DFT results

SrIrRhO6 (P312, trigonal) | TPSS | density of states within about 0.4 eV of the Fermi energy 0.608 states/eV per atom | spin polarization P close to the Fermi level 13.59 % | highest spin magnetic moment among all atomic sites 0.820 Bohr magnetons
(101) YScAs surface (P4/nmm, tetragonal), t_film = 10.8 Å | DFT (r2SCAN) | work function 2.84 eV
Ba2Cu3O5 (Cmmm, orthorhombic) | DFT (PBEsol) | lowest zone-centre optic mode frequency (negative when imaginary) 52.80 cm-1
ZrRu2Si2 (I4/mmm, tetragonal) | DFT (PBEsol) | density of states within about 0.4 eV of the Fermi energy 0.465 states/eV per atom
Ti6VSb2 (P-62m, hexagonal), neutral Sb vacancy (Vac_{Sb}), 27-atom simulation cell | DFT (r2SCAN) | average outward breathing displacement of the defect's nearest neighbours -0.018 Å | maximum host-atom displacement 0.206 Å
PbZrO3 (Imma, orthorhombic), Y substituting for Zr (Y_{Zr}), 1-in-6 replacement | hybrid DFT (HSE06) | calculated widest DOS gap near the Fermi level E_F 2.870 eV | calculated gap between the highest occupied and lowest unoccupied levels 0.000 eV
(110) Mn2CoAl surface (P4mm, tetragonal), t_film = 4.0 Å | BEEF-vdW | net spin moment 2.01 μB/atom
(100) Sr2CuCrO3S surface (P4/nmm, tetragonal), t_film = 9.7 Å | DFT (PBEsol) | IP 2.53 eV
BaPtPdIn2 (P4/nmm, tetragonal), neutral In vacancy (V_{In}) (4-fold site), 30-atom simulation cell | hybrid DFT (HSE06) | density of states within about 0.4 eV of the Fermi energy 0.437 states/eV per atom
(10-11) HfV6Ge6 surface (P6/mmm, hexagonal), t_film = 3.9 Å | hybrid DFT (HSE06) | calculated energy gap 0.00 eV
(0001) CdO surface (P63/mmc, hexagonal), t_film = 4.7 Å | hybrid DFT (HSE06) | γ_surf 0.49 J/m²; vs observed: CdO (Fm-3m): mean surface energy = 0.5 J/m² (rough surface enthalpy from heat of dissolution of powder, heat of solution calorimetry)
(101) VMoTaO6 surface (P-421m, tetragonal), t_film = 8.3 Å | DFT (PBEsol) | IP 4.81 eV
(11-20) YTlGeBr6 surface (P312, trigonal), t_film = 14.4 Å | DFT (PBEsol) | calculated min. direct gap 3.193 eV
CoAuSn6 (R-3, rhombohedral) | optB88-vdW | density of states within about 0.4 eV of the Fermi energy 0.540 states/eV per atom
ZrAuCu (P-6m2, hexagonal) | hybrid DFT (HSE06) (remark: doubtful: it includes the strain energy of another functional's geometry) | ΔE_f -0.36 eV per atom
BaSr2Pd2 (Cmc21), (100) surface, 6.7 Å film | DFT (PBEsol) | γ_surf 0.64 J/m²